Computed values

At the PBEsol level, the (110) surface of Hf2MnIn (space group P4/mmm) (6.6 Å film) shows a work function φ of 4.34 eV. According to PBEsol, the InPd₃Sn(100) surface (space group C2/m) (film 9.7 angstroms in thickness) has a work function φ of 4.36 eV. According to PBEsol, the AuFeLa₃(010) surface (space group C2/m) (film 3.8 angstroms in thickness) has a work function φ of 2.39 eV. At the r2SCAN+rVV10 level, the (110) surface of TiNi2Al (space group Fm-3m) (8.2 Å film) shows a work function φ of 4.36 eV.